the reaction Al(CH3)3Cl* → Al(CH3)3* + Cl* on Rh(111) was studied in harmonic transition-state theory on rev-vdW-DF2 (remark: this method missed its lab check on barriers; an earlier saddle may be higher; the saddle is mainly another motion than the bond's breaking; further bonds break past the saddle), where its log10(k_rev/s⁻¹) at 300 °C, per site at unit coverages equals -1.0.
the reaction MoF₆* + B* → MoF₅* + BF* on Mo(110) precovered with 23.2 B per nm² (1.12 nm² cell) was studied in harmonic transition-state theory on optB88-vdW//rev-vdW-DF2 (remark: the same calculation in rev-vdW-DF2 missed its lab check on clean surfaces' barriers; a ligand has nearly left the adsorbed molecule; only an estimate, as no saddle converged), where its log10(k_rev/s⁻¹) at 300 °C, per site at unit coverages equals -2.4.
Within harmonic transition-state theory on r2SCAN+rVV10//rev-vdW-DF2, the reaction SiFI2* → SiI2* + F* on Si-terminated hexagonal MoSi2(10-11) (remark: the same calculation in rev-vdW-DF2 missed its lab check on barriers; the surface itself rearranges) is found to have a log10(k_rev/s⁻¹) at 300 °C, per site at unit coverages of 3.2.
the reaction SiIN(CH3)2* → N(CH3)2* + SiI* on Si/Ti-terminated C54-TiSi2(131) (axes a < b < c) was studied in harmonic transition-state theory on r2SCAN+rVV10//rev-vdW-DF2 (remark: the same calculation in rev-vdW-DF2 missed its lab check on barriers; the surface itself rearranges; the barrier may be far too high, as the path may not begin at the reactant's lowest pose), where its log10(k_rev/s⁻¹) at 300 °C, per site at unit coverages equals 2.6.
the reaction Mo((CH3)3CN)2(N(CH3)2)2(NH)* → Mo((CH3)3CN)2(N(CH3)2)(NH)* + N(CH3)2* on Mo/N-terminated β-Mo2N(001) was studied in harmonic transition-state theory on r2SCAN+rVV10//rev-vdW-DF2 (remark: the same calculation in rev-vdW-DF2 missed its lab check on barriers; the program warned about an electronic state), where its log10(k_rev/s⁻¹) at 300 °C, per site at unit coverages equals -5.6.
the surface reaction Al(CH₃)₂Cl₂* + CoCl* ⟶ Al(CH₃)Cl₂* + Co(CH₃)Cl* on the Al/Co-terminated CoAl(110) slab was studied in harmonic transition-state theory on RPBE//rev-vdW-DF2 (remark: further bonds break past the saddle), where its log10(k_rev/s⁻¹) at 300 °C, per site at unit coverages equals 9.4.
Within harmonic transition-state theory on r2SCAN+rVV10//rev-vdW-DF2, TiHF₃_ad → TiF₃_ad + H_ad on Al-terminated γ-TiAl (110) (remark: the same calculation in rev-vdW-DF2 missed its lab check on barriers; the energy of spin polarization is rev-vdW-DF2's; the saddle is mainly another motion than the bond's breaking; the slab's lower magnetic state isn't used) is found to have a log10(k_rev/s⁻¹) at 300 °C, per site at unit coverages of 8.9.
Within harmonic transition-state theory on RPBE//rev-vdW-DF2, the Ru(0001) surface reaction Ru(acac)3* → Ru(CH₃C(O)CHC(CH₂)O)(acac)2* + H* (acac: acetylacetonate) (remark: close to its periodic image, so may depend on the cell's size) is found to have a log10(k_rev/s⁻¹) at 300 °C, per site at unit coverages of 7.6.